Relaxed structures from a DFT study of a Ge vacancy near the interface of pseudomorphic Ge on Si(001)

They can include metastable forms and reference structures, such as a clean host or a free molecule. Learned potentials proposed many of the starting structures, and made any amorphous part.

A periodic cell (Ge239Si240, charge -1, net moment 1 μB), relaxed in HSE06:
479
Lattice="12.174 12.174 0 -12.174 12.174 0 0 0 33.8162" pbc="T T T"
Ge -0.619 1.838 0.693
Ge 3.045 3.058 0.693
Ge -1.833 5.482 0.711
Ge 1.822 6.701 0.714
Ge -6.695 7.91 0.697
Ge 5.477 7.913 0.714
Ge -3.044 9.129 0.705
Ge 9.13 9.133 0.705
Ge 0.608 10.349 0.714
Ge -7.912 11.568 0.698
Ge 4.263 11.561 0.714
Ge -4.262 12.788 0.707
Ge 7.918 12.779 0.71
Ge -0.61 14.003 0.712
Ge 3.04 15.204 0.693
Ge -5.479 16.432 0.712
Ge 6.704 16.424 0.693
Ge -1.826 17.647 0.707
Ge 1.824 18.867 0.698
Ge 0.606 22.525 0.697
Ge -0.011 0.012 2.15
Ge -6.077 6.075 2.15
Ge -1.222 3.655 2.175
Ge 2.436 4.873 2.175
Ge -2.447 7.306 2.182
Ge 1.212 8.524 2.186
Ge -7.312 9.736 2.158
Ge 4.874 9.737 2.186
Ge -3.654 10.958 2.165
Ge 8.533 10.956 2.182
Ge -0.003 12.176 2.179
Ge -8.514 13.408 2.15
Ge 3.65 13.389 2.175
Ge -4.872 14.608 2.185
Ge 7.307 14.606 2.174
Ge -1.217 15.828 2.185
Ge 2.426 17.027 2.15
Ge -6.085 18.259 2.179
Ge -2.435 19.478 2.165
Ge 1.224 20.699 2.158
Ge -3.044 3.044 3.642
Ge 0.607 4.266 3.634
Ge 4.263 5.473 3.641
Ge -4.28 6.694 3.642
Ge -0.623 7.916 3.645
Ge -9.131 9.131 3.626
Ge 3.043 9.131 3.648
Ge -5.483 10.345 3.616
Ge 6.708 10.345 3.645
Ge -1.835 11.565 3.636
Ge 10.366 11.567 3.642
Ge -10.356 12.817 3.584
Ge 1.822 12.788 3.641
Ge -6.703 13.99 3.642
Ge 5.479 13.995 3.634
Ge -3.044 15.218 3.649
Ge 0.615 16.445 3.642
Ge 4.267 17.618 3.584
Ge -4.254 18.87 3.636
Ge -0.605 20.091 3.616
Ge -9.753 11.004 5.032
Ge 3.665 19.432 5.032
Ge 1.222 2.439 5.091
Ge -3.662 4.87 5.105
Ge 0 6.088 5.101
Ge 3.665 7.302 5.106
Ge -4.908 8.527 5.096
Ge 7.335 8.522 5.108
Ge -1.249 9.74 5.108
Ge 2.421 10.959 5.106
Ge -6.109 12.146 5.095
Ge 6.086 12.173 5.101
Ge -2.457 13.378 5.109
Ge 9.748 13.392 5.105
Ge 1.209 14.614 5.106
Ge -7.298 15.821 5.106
Ge 4.863 15.822 5.091
Ge -3.632 17.057 5.109
Ge 0.021 18.29 5.095
Ge -1.181 21.908 5.096
Ge -6.759 7.933 6.547
Ge -7.947 11.512 6.546
Ge 1.859 18.923 6.546
Ge 0.671 22.503 6.547
Ge -0.588 1.808 6.567
Ge -1.826 5.471 6.564
Ge 1.834 6.686 6.564
Ge 5.5 7.92 6.563
Ge -3.089 9.121 6.567
Ge 0.585 10.341 6.563
Ge 4.251 11.575 6.564
Ge -4.297 12.759 6.566
Ge 7.911 12.79 6.564
Ge -0.628 13.998 6.562
Ge -9.122 15.192 6.567
Ge 3.033 15.243 6.567
Ge -5.461 16.438 6.562
Ge 6.673 16.454 6.567
Ge -1.791 17.676 6.566
Ge -3 21.315 6.567
Ge -1.199 3.641 8.02
Ge 2.475 4.862 8.021
Ge -2.455 7.294 8.023
Ge 1.212 8.513 8.021
Ge -7.82 9.568 8.026
Ge 4.874 9.748 8.021
Ge -3.87 10.881 8.036
Ge 8.54 10.967 8.023
Ge -12.125 12.147 8.018
Ge -0.094 12.145 8.024
Ge -8.538 13.341 8.018
Ge 3.61 13.4 8.021
Ge -4.879 14.6 8.024
Ge 7.284 14.621 8.02
Ge -1.21 15.835 8.024
Ge 2.449 17.094 8.018
Ge -5.995 18.291 8.024
Ge 6.037 18.288 8.018
Ge -2.219 19.554 8.036
Ge 1.731 20.867 8.025
Ge -3.044 3.044 9.478
Ge 0.657 4.191 9.484
Ge 4.322 5.488 9.474
Ge -4.296 6.702 9.475
Ge -0.613 7.879 9.477
Ge 3.043 9.131 9.476
Ge -5.812 10.236 9.464
Ge 6.698 10.382 9.477
Ge -1.965 11.509 9.469
Ge 10.381 11.559 9.475
Ge -10.272 12.565 9.528
Ge 1.763 12.773 9.475
Ge -6.71 13.973 9.474
Ge 5.429 14.071 9.484
Ge -3.044 15.218 9.474
Ge 0.621 16.462 9.474
Ge 4.183 17.871 9.528
Ge -4.124 18.927 9.469
Ge -0.277 20.2 9.464
Ge -9.589 10.516 10.838
Ge 3.5 19.92 10.838
Ge 1.266 2.312 10.921
Ge -3.666 4.875 10.931
Ge 0.017 6.039 10.932
Ge 3.669 7.304 10.932
Ge -4.963 8.505 10.947
Ge 7.338 8.549 10.931
Ge -1.252 9.712 10.931
Ge 2.417 10.957 10.932
Ge -6.167 12.13 10.947
Ge 6.069 12.223 10.932
Ge -2.466 13.373 10.933
Ge 9.751 13.387 10.931
Ge 1.203 14.621 10.932
Ge -7.291 15.815 10.932
Ge 4.819 15.949 10.921
Ge -3.622 17.063 10.933
Ge 0.078 18.305 10.947
Ge -1.125 21.931 10.947
Ge -0.589 1.81 12.395
Ge -1.829 5.47 12.391
Ge 1.835 6.686 12.39
Ge -6.795 7.895 12.402
Ge 5.502 7.918 12.386
Ge -3.097 9.125 12.378
Ge 0.583 10.343 12.386
Ge -7.998 11.523 12.404
Ge 4.25 11.576 12.39
Ge -4.301 12.753 12.377
Ge 7.914 12.791 12.391
Ge -0.626 13.995 12.386
Ge -9.123 15.196 12.394
Ge 3.034 15.24 12.394
Ge -5.463 16.441 12.386
Ge 6.674 16.452 12.395
Ge -1.787 17.683 12.377
Ge 1.91 18.912 12.404
Ge -2.991 21.311 12.378
Ge 0.706 22.541 12.402
Ge -1.212 3.643 13.849
Ge 2.436 4.856 13.85
Ge -2.457 7.303 13.842
Ge 1.21 8.517 13.845
Ge 4.875 9.745 13.845
Ge 8.542 10.958 13.842
Ge 3.649 13.406 13.85
Ge -4.877 14.597 13.841
Ge 7.298 14.618 13.849
Ge -1.212 15.838 13.841
Ge -7.287 9.745 13.88
Ge -3.665 10.951 13.859
Ge -12.149 12.167 13.864
Ge -0.006 12.175 13.852
Ge -8.53 13.373 13.866
Ge 2.441 17.063 13.866
Ge -6.082 18.261 13.852
Ge 6.06 18.269 13.864
Ge -2.423 19.485 13.859
Ge 1.199 20.691 13.879
Ge -3.044 3.044 15.311
Ge 0.608 4.26 15.316
Ge 4.262 5.473 15.31
Ge -4.274 6.696 15.315
Ge -0.623 7.914 15.303
Ge -9.131 9.131 15.321
Ge 3.043 9.131 15.303
Ge -5.476 10.348 15.342
Ge 6.708 10.348 15.303
Ge -1.832 11.565 15.311
Ge 10.36 11.566 15.315
Ge -10.348 12.793 15.341
Ge 1.824 12.789 15.31
Ge -6.698 13.994 15.314
Ge 5.478 14.002 15.316
Ge -3.044 15.218 15.297
Ge 0.609 16.441 15.314
Ge 4.26 17.642 15.341
Ge -4.256 18.87 15.312
Ge -0.613 20.088 15.342
Ge 1.214 2.444 16.796
Ge -3.654 4.87 16.779
Ge -0.007 6.09 16.774
Ge 3.65 7.304 16.772
Ge -4.865 8.518 16.794
Ge 7.305 8.523 16.777
Ge -1.22 9.739 16.777
Ge -9.738 10.954 16.791
Ge 2.436 10.958 16.772
Ge -6.084 12.18 16.793
Ge 6.092 12.172 16.774
Ge -2.436 13.397 16.775
Ge 9.74 13.392 16.779
Ge 1.215 14.613 16.78
Ge -7.303 15.823 16.78
Ge 4.871 15.818 16.796
Ge -3.653 17.039 16.775
Ge -0.005 18.255 16.793
Ge 3.649 19.482 16.791
Ge -1.223 21.918 16.794
Si -0.614 1.83 18.193
Si 3.045 3.049 18.192
Si -1.828 5.479 18.187
Si 1.822 6.698 18.18
Si -6.696 7.911 18.195
Si 5.476 7.913 18.18
Si -3.04 9.129 18.193
Si 9.125 9.133 18.193
Si 0.609 10.348 18.18
Si -7.913 11.568 18.194
Si 4.263 11.564 18.18
Si -4.257 12.79 18.191
Si 7.914 12.783 18.187
Si -0.611 14 18.185
Si 3.04 15.213 18.192
Si -5.478 16.435 18.185
Si 6.699 16.432 18.193
Si -1.832 17.646 18.191
Si 1.825 18.867 18.194
Si 0.607 22.525 18.195
Si -0.003 0.003 19.545
Si -1.22 3.655 19.544
Si 2.434 4.875 19.54
Si -6.086 6.085 19.545
Si 6.086 6.089 19.537
Si -2.432 7.303 19.544
Si 1.217 8.523 19.536
Si -7.303 9.74 19.544
Si 4.868 9.739 19.536
Si -3.65 10.959 19.541
Si 8.518 10.958 19.544
Si -0.001 12.173 19.537
Si -8.522 13.394 19.545
Si 3.652 13.387 19.54
Si -4.868 14.613 19.544
Si 7.306 14.607 19.544
Si -1.22 15.823 19.544
Si 2.434 17.041 19.545
Si -2.439 19.477 19.541
Si 1.214 20.695 19.544
Si -3.044 3.044 20.904
Si 0.609 4.263 20.9
Si 4.261 5.482 20.898
Si -4.26 6.695 20.902
Si -0.606 7.913 20.9
Si -9.131 9.131 20.901
Si 3.043 9.131 20.896
Si -5.477 10.35 20.901
Si 6.692 10.349 20.9
Si -1.825 11.565 20.9
Si 10.345 11.566 20.902
Si -10.349 12.785 20.902
Si 1.825 12.78 20.898
Si -6.695 14.002 20.901
Si 5.477 13.999 20.9
Si -3.044 15.218 20.904
Si 0.607 16.433 20.901
Si 4.261 17.65 20.902
Si -4.264 18.871 20.9
Si -0.612 20.086 20.901
Si 1.217 2.437 22.259
Si -3.653 4.87 22.26
Si 0.001 6.088 22.259
Si 3.652 7.307 22.256
Si -4.869 8.523 22.258
Si 7.302 8.523 22.257
Si -1.217 9.739 22.257
Si -9.74 10.957 22.258
Si 2.433 10.955 22.256
Si -6.086 12.175 22.258
Si 6.084 12.174 22.259
Si -2.435 13.39 22.259
Si 9.739 13.392 22.26
Si 1.216 14.607 22.257
Si -7.305 15.829 22.257
Si 4.868 15.825 22.259
Si -3.654 17.045 22.259
Si -0.002 18.26 22.258
Si 3.651 19.478 22.258
Si -1.22 21.913 22.258
Si -0.609 1.827 23.617
Si 3.044 3.045 23.616
Si -1.826 5.479 23.616
Si 1.827 6.696 23.615
Si -6.696 7.914 23.615
Si 5.477 7.915 23.615
Si -3.043 9.13 23.616
Si 9.129 9.131 23.616
Si 0.608 10.347 23.615
Si -7.913 11.566 23.615
Si 4.258 11.565 23.615
Si -4.261 12.782 23.617
Si 7.911 12.783 23.616
Si -0.609 13.999 23.616
Si 3.041 15.216 23.616
Si -5.479 16.436 23.616
Si 6.694 16.435 23.617
Si -1.827 17.653 23.617
Si 1.825 18.87 23.615
Si 0.608 22.522 23.615
Si 0 0 24.973
Si -1.218 3.653 24.974
Si 2.436 4.871 24.974
Si -6.089 6.088 24.973
Si 6.086 6.088 24.973
Si -2.435 7.304 24.973
Si 1.217 8.522 24.973
Si -7.305 9.739 24.973
Si 4.868 9.74 24.973
Si -3.653 10.956 24.974
Si 8.521 10.957 24.973
Si -0.001 12.173 24.973
Si -8.521 13.392 24.973
Si 3.65 13.391 24.973
Si -4.87 14.609 24.973
Si 7.303 14.609 24.974
Si -1.218 15.826 24.973
Si 2.433 17.043 24.973
Si -2.436 19.48 24.974
Si 1.216 20.696 24.973
Si -3.044 3.044 26.33
Si 0.609 4.262 26.33
Si 4.261 5.48 26.331
Si -4.262 6.696 26.331
Si -0.609 7.913 26.33
Si -9.131 9.131 26.331
Si 3.043 9.131 26.331
Si -5.479 10.348 26.331
Si 6.694 10.349 26.33
Si -1.826 11.565 26.331
Si 10.347 11.566 26.331
Si -10.347 12.783 26.33
Si 1.824 12.782 26.331
Si -6.696 14.001 26.332
Si 5.476 14 26.33
Si -3.044 15.218 26.331
Si 0.607 16.435 26.332
Si 4.259 17.653 26.33
Si -4.262 18.871 26.331
Si -0.61 20.088 26.331
Si 1.218 2.436 27.687
Si -3.653 4.87 27.688
Si 0 6.088 27.688
Si 3.652 7.306 27.689
Si -4.87 8.522 27.689
Si 7.303 8.524 27.688
Si -1.218 9.738 27.688
Si -9.739 10.957 27.689
Si 2.433 10.956 27.689
Si -6.087 12.174 27.689
Si 6.085 12.174 27.688
Si -2.435 13.391 27.688
Si 9.738 13.392 27.688
Si 1.216 14.608 27.689
Si -7.304 15.828 27.689
Si 4.867 15.826 27.687
Si -3.653 17.044 27.688
Si -0.002 18.261 27.689
Si 3.651 19.479 27.689
Si -1.219 21.914 27.689
Si -0.608 1.827 29.043
Si 3.043 3.046 29.046
Si -1.826 5.479 29.044
Si 1.826 6.697 29.046
Si -6.697 7.913 29.046
Si 5.478 7.916 29.046
Si -3.043 9.131 29.046
Si 9.129 9.131 29.046
Si 0.607 10.346 29.046
Si -7.913 11.566 29.046
Si 4.259 11.564 29.046
Si -4.261 12.783 29.046
Si 7.912 12.782 29.044
Si -0.61 13.999 29.047
Si 3.042 15.215 29.046
Si -5.479 16.437 29.047
Si 6.693 16.435 29.043
Si -1.828 17.652 29.046
Si 1.825 18.869 29.046
Si 0.608 22.522 29.046
Si -0.001 0.002 30.402
Si -1.216 3.653 30.4
Si 2.435 4.873 30.405
Si -6.087 6.086 30.402
Si 6.087 6.091 30.404
Si -2.434 7.305 30.403
Si 1.217 8.522 30.406
Si -7.304 9.74 30.404
Si 4.868 9.74 30.406
Si -3.651 10.958 30.404
Si 8.519 10.957 30.404
Si -0.002 12.171 30.404
Si -8.522 13.394 30.403
Si 3.651 13.389 30.405
Si -4.869 14.61 30.403
Si 7.301 14.609 30.4
Si -1.219 15.826 30.403
Si 2.433 17.041 30.403
Si -2.438 19.478 30.404
Si 1.216 20.695 30.404
Si -3.044 3.044 31.753
Si 0.606 4.266 31.762
Si 4.261 5.485 31.762
Si -4.261 6.695 31.76
Si -0.609 7.914 31.765
Si -9.131 9.131 31.761
Si 3.043 9.131 31.766
Si -5.477 10.35 31.761
Si 6.694 10.348 31.765
Si -1.826 11.566 31.767
Si 10.346 11.566 31.76
Si -10.349 12.787 31.759
Si 1.824 12.776 31.762
Si -6.695 14.004 31.761
Si 5.479 13.995 31.762
Si -3.044 15.218 31.763
Si 0.607 16.432 31.761
Si 4.261 17.649 31.759
Si -4.262 18.87 31.767
Si -0.612 20.086 31.761
Si 1.216 2.44 33.112
Si -3.648 4.867 33.108
Si -0.003 6.09 33.122
Si 3.65 7.307 33.123
Si -4.869 8.522 33.112
Si 7.301 8.523 33.12
Si -1.216 9.739 33.12
Si -9.74 10.961 33.111
Si 2.435 10.955 33.123
Si -6.085 12.178 33.113
Si 6.088 12.172 33.122
Si -2.435 13.395 33.12
Si 9.733 13.395 33.108
Si 1.212 14.601 33.111
Si -7.301 15.834 33.111
Si 4.87 15.821 33.112
Si -3.654 17.041 33.119
Si -0.003 18.258 33.113
Si 3.652 19.475 33.111
Si -1.22 21.914 33.112
